1. Hf2TaSe4Te2 [P3m1]: rVV10 bulk modulus B 35 GPa
2. AuAgCu [I4mm]: GGA-PBEsol bulk modulus B 150 GPa
3. Sr3Bi2S4Te2 [R-3m]: HSE06+D3(BJ) bulk modulus B 49 GPa
4. ordered Zr0.5Ti0.25Hf0.25N [I4/mmm]: SevenNet-0 (machine-learned potential) bulk modulus B 275 GPa
5. Ba4AsSe2I [P2/m]: GGA-PBEsol bulk modulus B 35 GPa
6. MoIrZn [P4mm]: PET-OMAD-S (machine-learned potential) bulk modulus B 201 GPa
7. Mg2AgPtSb2 [P-4m2]: r²SCAN bulk modulus B 80 GPa
8. indium arsenate [Cmcm]: MACE-MPA-0 (machine-learned potential) bulk modulus B 71 GPa
9. Hf2Si3C5 [I-4m2]: GGA-PBEsol bulk modulus B 187 GPa
10. SnSi8C [R3m]: PET-OMat-S (machine-learned potential) bulk modulus B 81 GPa
11. LiSbAs2 [I-42d]: GGA-PBEsol bulk modulus B 34 GPa
12. La2Co3Ge [R-3m]: PET-OMat-S (machine-learned potential) bulk modulus B 97 GPa